First-principles data

At the HSE06 on r2SCAN geometries level, an O atom (bonded to 1 Ga and 3 Zn at 1.89 to 2.11 Å) in non-crystalline Ga-Zn oxide of metal composition Ga:Zn = 1:2 (undefected host, quenched structure no. 6) (remark: such values missed their lab check; a learned potential made the glass) shows an oxygen-17 quadrupolar coupling C_Q of -2.47 MHz.

According to DFT (r2SCAN), V2AlC [P63/mmc] (MAX-phase structure, in shear on (0001) along [2-1-10], other stresses relaxed) has a frequency of the softest non-translational phonon mode in a small supercell under 12.2% shear strain (negative values denote imaginary modes) of 1.86 THz.

According to PBE0-D3(BJ) on r2SCAN+rVV10 geometries, the reaction Sn-O + H2O → Sn-OH + H-O of one molecule with one Sn-O bond in amorphous ZnSnO3 (lowest found in a search over such bonds) (remark: barely checked against measurements; a learned potential made the glass; probably about 0.2 eV too low, to judge by coupled cluster on molecules; the search is unsure in glasses with a metal; the molecule may have easier ways to react; the attacked bond doesn't fully break) has an energy of the transition state with respect to the separated reactants (free molecule and glass) of 0.31 eV.

At the HSE06 on r2SCAN geometries level, an O atom (bonded to 4 Zn; 2.89 Å from the defect) at an O vacancy (charge +2; the missing O was bonded to 4 Zn; nearest metals Zn at 1.9 Å, Zn at 1.9 Å, Zn at 2.1 Å, Zn at 2.3 Å and Zn at 3.4 Å) in non-crystalline In-Zn oxide of metal composition In:Zn = 1:5 (remark: such values missed their lab check; a learned potential made the glass; includes a lasting rearrangement of the glass) shows an oxygen-17 quadrupolar coupling C_Q of -2.47 MHz.

At the PBEsol on HSE06 geometries level, the Ag(Ga) defect in cubic GaAs (charge -1, spin 1/2, about C1 symmetry, nucleus: Ga with 4 As at 2.42 to 2.46 Å, 2.42 Å from the atom with the most spin) (remark: sensitive to the k-mesh; the isotropic part lacks core polarization) shows a ⁶⁹Ga isotropic hyperfine coupling of -19.5 MHz and a b(⁶⁹Ga) (axial hf term, A∥ = a + 2b) of -0.62 MHz.

According to rev-vdW-DF2, surface-bound CH3CC on aluminum-terminated Ni2Al3(10-11) (remark: this method missed its lab check) has a reaction energy of formation from gaseous CH4 and gaseous H2 of 3.07 eV.

According to r2SCAN+rVV10, a single Al adatom at an A step (with a square microfacet) of Ag(111) (remark: the adatom is metastable, as it's lower once it enters or rearranges the surface) has a step-foot site energy referenced to the terrace of -0.764 eV.

At the r2SCAN+rVV10 on rev-vdW-DF2 geometries level, an ordered monolayer of the alcohol C8H18O (R-OH → RO* + H*, R = octyl, H* on a surface anion) on adsorbate-free β-phase Ga2O3(010) (4.37 molecules per square nanometre, with 3 in the computational cell) (remark: this kind of calculation missed its lab check; such changes were mostly too negative) shows a work function shift ΔΦ on coating (vacuum-level step, excluding band bending) of -1.72 eV.

At the r2SCAN with a full core hole level, an O atom (neighbours Zn at 1.92 Å (which has 4 O), Zn at 1.92 Å (3 O), Zn at 1.99 Å (4 O), Zn at 2.08 Å (4 O)) in amorphous Ga-Zn oxide (Ga:Zn = 1:5) (defect-free, quenched sample 5, 1 eV broadening, energy scale calibrated to ZnO's measured peak) (remark: such values missed their lab check; a learned potential made the glass) shows a leading-edge position of the O K-edge XAS at σ_abs = 0.25 Mb of 532.18 eV, a spectral centroid Ec of the oxygen K-edge absorption in the range 528 to 548 eV of 538.59 eV and a photon energy at the only peak of the oxygen K-edge X-ray absorption spectrum of 537.4 eV.

According to HISS, an In dangling bond (backed by two As and one O) with added OH near the interface of Al2O3 on In-terminated InAs(001) (in InAs, 0.5 Å from the lower cation-terminated InAs(001)/Al2O3 interface (no. 2)) (remark: one site in one model; shallow levels aren't counted; a lower structure may be missing; the passivant also bonds to other atoms) has a stable charge state for EF from EV to EC in InAs of 0.00 e.

At the ωB97M-V/C-PCM//B3LYP-D4 with no outer waters and a literature proton hydration energy level, H⁺ release from aqueous [Cd(C6H5O2)(H2O)4]⁺ with elimination of H2O to form dissolved [Cd(C6H4O2)(H2O)3] (ligand, in any protonation state: catecholate) (remark: the same calculation in ωB97M-V/SMD missed its lab check) shows an acid dissociation exponent at 25 °C of 8.7.

At the LAK on r2SCAN geometries level, an O atom (bonded to 2 Ga and 1 Zn; 2.28 Å from the defect) at an O vacancy with one H 2.0 Å away (charge -1; as H on metal; the missing O was bonded to 3 Ga; the metals nearest to the vacant site are Ga at 1.2 Å, Ga at 1.5 Å, Ga at 2.9 Å, Ga at 3.3 Å and Ga at 3.5 Å) in non-crystalline Ga-Zn oxide of metal composition Ga:Zn = 5:1 (remark: such values missed their lab check; a learned potential made the glass; metals trap two of the electrons; includes a lasting rearrangement of the glass; the sign means little, as η is near 1) shows an oxygen-17 quadrupolar coupling C_Q of -5.71 MHz.

According to r2SCAN on HSE06 geometries, a nearest-neighbor Be(i)–Mn(Ga) pair in wurtzite GaN [P6_3mc, No. 186] (charge +2, spin 2, about Cs symmetry, nucleus: Ga with 4 N at 1.92 to 1.95 Å, 3.24 Å from the atom with the most spin, mean of 2 alike) (remark: the isotropic part lacks core polarization; in a test radical the isotropic part was over 25% off the all-electron value) has a ⁶⁹Ga isotropic hyperfine coupling of 18.7 MHz and a b(⁶⁹Ga) (axial hf term, A∥ = a + 2b) of 1.18 MHz.

According to hybrid DFT (HSE06), a regular Si-Si bond with added 2 H near the interface of SiO2 on relaxed Si0.25Ge0.75(001) (0.7 angstroms inside the Si0.25Ge0.75 from interface 2) (remark: one site in one model; one charge is only metastable; the passivant doesn't stay bonded at the defect; the defect moves or rebonds away from this site; this method missed its lab check) has an ε(+2/+1) − E_VBM, Si0.25Ge0.75 of -0.23 eV and an ε(+1/0) − E_VBM, Si0.25Ge0.75 of -2.46 eV.

At the DFT (r2SCAN) level, an O atom (bonded to 2 In, 1 Ga and 1 Zn at 1.90 to 2.23 Å) in amorphous In-Ga-Zn oxide (In:Ga:Zn = 3:2:1) (defect-free, quenched sample 8) (remark: such values missed their lab check; a learned potential made the glass) shows an oxygen-17 quadrupolar coupling C_Q of 1.81 MHz and a ηQ of 0.39.

At the optB86b-vdW on r2SCAN geometries level, vacancy-mediated niobium diffusion in Ti2AlN [P6_3/mmc, No. 194] (replacing aluminum, with an aluminum-site vacancy as its partner) (remark: not checked against measurements) shows an impurity–vacancy binding energy (positive if attractive) of 0.01 eV.

According to DFT (r2SCAN), heavily doped GaP (F-43m) with 1.56% substitution of P by Ge ([Ge] = 3.9×10²⁰ cm⁻³) (periodic neutral impurities, r2SCAN lattice of the undoped host, spin-orbit coupling neglected) (remark: not checked against measurements) has a L-valley energy relative to the conduction band minimum in the undoped host of 0.184 eV, a doping-induced shift of the L valley relative to the conduction band edge of 0.000 eV, a position of the Γ conduction-band minimum relative to Ec before doping of 0.486 eV and a Gamma-valley energy shift with respect to the CB edge due to doping of 0.007 eV.

At the rev-vdW-DF2 level, the band of the skeletal bend at N bonded to two C and Hf (mixed with the skeletal bend at Hf bonded to Ge and three N; the higher in wavenumber of 2 such; one mode per cell) at the reacting site after the step Ge-H* + Hf(NEtMe)4 → Ge-Hf(NEtMe)3* + HNEtMe on Ge(100)-(2×1) with the dangling bond of each dimer atom saturated by H (cell covering 1.3 square nanometres) (remark: the product may have lower forms) shows a harmonic vibrational frequency of 415 cm^-1.

According to harmonic transition-state theory on r2SCAN+rVV10//rev-vdW-DF2, Ni(CH2CHCH2)2* dissociating to Ni(CH2CHCH2)(CH2CHCH)* and H* on δ-Ni2Si(100) (b < a < c), Ni-terminated and precovered with 22.9 Ni/nm² (1.05 nm² of surface per periodic cell) (remark: the same calculation in rev-vdW-DF2 missed its lab check on clean surfaces' barriers; may include the slab's own magnetism; the program warned about an electronic state; may be too fast, as any rise to the separated fragments isn't counted) has a log10 of the fraction of gas-phase collisions with the surface that lead to reaction at 300 °C of 0.0.

At the HISS level, interstitial oxygen in amorphous In2O3 (mean value over the sites) (remark: a learned potential made the glass; not checked against measurements; it may sooner change its charge at most sites; a lower hop is often missed) shows a lowest single-hop barrier (charge -2, the spare oxide ion moves on) of 0.89 eV and a lowest single-hop barrier (charge 0, the O-O bond passes to another pair of O) of 1.69 eV.

At the DFT (r2SCAN) level, the Ti(i) defect in normal spinel MgAl2O4 (remark: the spin is unsure; a lower state may be missing) shows a number of unpaired electrons in the +4 charge state of 0.0, a number of unpaired electrons in the +3 charge state of 1, a number of unpaired electrons in the +2 charge state of 2, a number of unpaired electrons in the +1 charge state of 3, a number of unpaired electrons in the 0 charge state of 2 and a local magnetic moment on the Ti atom in charge state +3, within its PAW sphere of 0.88 Bohr magnetons.

At the HSE06 on r2SCAN geometries level, a Zn atom (bonded to 3 O; to 4 O without the defect; 2.02 Å from the defect) at an O vacancy holding one H (charge -1; as H on metal; the missing O was bonded to 3 In and 1 Zn; nearest metals Zn at 1.8 Å, In at 1.9 Å, Zn at 2.0 Å, In at 2.8 Å and In at 3.7 Å) in non-crystalline In-Zn oxide of metal composition In:Zn = 1:3 (remark: such values missed their lab check; a learned potential made the glass; it may ionize in a larger cell; metals trap two of the electrons, and in HSE06 such forms are almost never as stable as charge +1; includes a lasting rearrangement of the glass) shows a ⁶⁷Zn quadrupole coupling C_Q (eQV_zz/h) of 20.9 MHz.

At the LAK on r2SCAN geometries level, an H atom (neighbours Zn at 1.69 Å (which has 3 O), Ga at 1.76 Å (4 O); nearest O at 2.56 and 2.65 Å) at an O vacancy holding one H (charge 0; as H on metal; the missing O was bonded to 1 In, 1 Ga and 1 Zn; nearest metals Ga at 1.9 Å, Zn at 2.0 Å, In at 2.1 Å, In at 3.2 Å and In at 3.2 Å) in amorphous indium gallium zinc oxide with an atomic ratio of In:Ga:Zn = 2:3:1 (remark: a learned potential made the glass; it may ionize in a larger cell; this form is never the stable one in HSE06) shows a s-channel spin population in the atom's projector augmented-wave sphere of 0.015 electrons.

At the DD-RSH-CAM level, the Mo(i) defect in MgZnO2 [Pmc2_1, No. 26] (chemically ordered alloy) (remark: this charge state isn't settled) shows a dNN(Mo–O) at q = +6 of 1.72 Å, a dNN(Mo–O) at q = +5 of 1.72 Å, a dNN(Mo–O) at q = +3 of 2.05 Å and a dNN(Mo–O) at q = +2 of 1.90 Å.